LAK on r2SCAN geometries run on non-crystalline Ga-Zn oxide of metal composition Ga:Zn = 1:1, Zn atom (neighbours O at 1.93, 1.98, 2.23 and 2.36 Å; H at 1.69 Å; nearest metal Zn at 2.74 Å; 1.69 Å from the defect) at interstitial H (charge -1; as H on metal; nearest metals Zn at 1.7 Å, Zn at 1.7 Å, Zn at 2.8 Å, Zn at 3.1 Å and Ga at 3.2 Å) (remark: such values missed their lab check; a learned potential made the glass; usually not the lowest form at this charge) finished: C_Q(⁶⁷Zn) = 23.3 MHz, quadrupolar asymmetry parameter ηQ = 0.58
r2SCAN+rVV10 run on alpha-cristobalite SiO2 (101) surface carrying 4.9 × 10¹⁴ single silanols/cm², band of the rock of CH3 bonded to Si (the highest in wavenumber of 3 such; 3 modes per cell) at the reacting site before the step O-SiMe3* + Si2Cl6 → O-Si(SiCl3)Cl2* + SiMe3Cl (earlier: SiMe3(NMe2) binds at O-H and loses NMe2 as HNMe2; SiCl3 = trichlorosilyl), supercell cross-section 1.6 nm² (remark: such values missed their lab check in r2SCAN+rVV10) finished: harmonic wavenumber of the lowest mode in the band = 852 1/cm, harmonic wave number of the uppermost mode in the band = 875 1/cm, harmonic vibrational frequency for an electric field normal to the surface = 875 1/cm, harmonic wavenumber for an electric field parallel to the surface = 855 1/cm
LAK on r2SCAN geometries run on non-crystalline Ga-Zn oxide of metal composition Ga:Zn = 1:5, O atom (bonded to 1 Ga and 3 Zn; 3.32 Å from the defect) at an O vacancy (charge 0; the missing O was bonded to 4 Zn; nearest metals Zn at 1.6 Å, Zn at 1.7 Å, Zn at 1.7 Å, Zn at 2.0 Å and Zn at 3.1 Å) (remark: such values missed their lab check; a learned potential made the glass) finished: ¹⁷O C_Q = 3.04 MHz
HISS run on O vacancy near the interface of HfO2/SiO2 on the Si(110) substrate, 0.4 Å into the amorphous SiO2 from interface 3, the second interface of SiO2 with HfO2, total charge 0, reaction: Si-Si + H2 → Si-H + H-Si (remark: one path at one site in one model; the reactants have a lower arrangement; not checked against measurements) finished: initial-state energy on the reaction path, measured from the bare neutral site and isolated H2 = 0.34 eV
ωB97M-V//ωB97X-D3(BJ) run on gas-phase reaction WF6 + SiH3OSiOSiH3 → W(SiF(OSiH3)2)F5, second reactant: a molecular model of a twofold Si, which is a silylene; surface modeled: silica (remark: not checked against measurements) finished: Gibbs free energy of reaction at 400 °C and 1 bar = -21.8 kJ/mol
optB88-vdW//rev-vdW-DF2 run on MoO2(acac)2 adsorbed on Mo(110) precovered with 5.7 CH3 per nm², 1.75 nm² cell, acac: acetylacetonate (remark: the same calculation in rev-vdW-DF2 missed its lab check on clean surfaces; an adsorbed state may be short-lived) finished: change in adsorption energy relative to the clean surface (positive = weaker binding) = 1.80 eV
r2SCAN on HSE06 geometries run on 2H-aluminum nitride, hafnium at the aluminum position next to zirconium at the aluminum position, charge +1, spin 1/2, about C1 symmetry, nucleus: Zr with 4 N at 2.04 to 2.10 Å, part of the defect and with the most spin finished: net unpaired spin inside the atomic Voronoi polyhedron = 0.309 electrons
HISS run on Cl_O defect in a-In-Ga-Zn-O with a cation ratio of In:Ga:Zn = 5:1:6, EF = EC, relative to ½Cl2 and ½O2, O site bonded in the pristine host to Zn at 1.94, 1.97 and 2.03 Å and In at 2.10 Å (remark: a learned potential made the glass; not checked against measurements; one site in one model; includes a lasting rearrangement of the glass) finished: E_f (q = +1) = 1.60 eV
HSE06 ΔSCF on r2SCAN+rVV10 geometries run on β-Si3N4(0001) with 6.0 NH2 and 6.0 NH per nm², C atom (in a molecule with no bond to the surface; bonded to 3 H and C; one of 2 alike) of intact adsorbed Ru(EtCp)2, coverage 0.67 per nm² (remark: not checked against measurements) finished: core-level C 1s binding-energy shift (relative to C bonded to 3 H and C in gaseous Ru(EtCp)2) = -1.16 eV
r2SCAN+rVV10 run on non-polar orthorhombic (Pbcn) ZrO2 with S on 3.12% of the anion sites, variable-cell relaxation to zero stress, Zr32O62S2 supercell (remark: not checked against measurements) finished: shortest pseudocubic lattice parameter = 5.073 Å, intermediate pseudocubic lattice parameter = 5.206 Å, longest pseudocubic lattice constant = 5.613 Å
RPBE on r2SCAN geometries run on titanium trialuminide in I4/mmm, potassium at the aluminum position, energetically preferred site among the inequivalent ones (remark: not checked against measurements) finished: K impurity formation energy, referenced to bulk K and bulk Al = 4.89 eV
transition-state theory with Eckart tunneling on ωB97M-V//ωB97X-D3(BJ) run on gas-phase addition reaction of MoOCl3 with N2H4 giving Mo(NH2NH)(OH)Cl3 (remark: not checked against measurements; may be far slower at low pressure; the pair may be trapped as a complex) finished: log10 of the reaction efficiency k/k_coll at 100 °C in the high-pressure limit = -12.5, log10 of the reaction efficiency k/k_coll at 200 °C in the high-pressure limit = -11.4, log10 of the reaction efficiency k/k_coll at 300 °C in the high-pressure limit = -10.6, log10 of the reaction efficiency k/k_coll at 400 °C in the high-pressure limit = -9.9